DFT (PBEsol) predicts that FrKNaP in P-3m1, #164 has an elastic stiffness c44 of 3.34 GPa.

MACE-MPA-0 (machine-learned potential) predicts that Sc2AgCu2 in I4/mmm, #139 has an elastic stiffness c44 of 49.82 GPa, a VRH Poisson's ratio of 0.306, a longitudinal wave speed c_L in a polycrystal of 4.561 km s⁻¹, a speed of sound (shear waves, polycrystal) of 2.410 km s⁻¹ and a θ_D from the mean sound velocity of 309.7 K.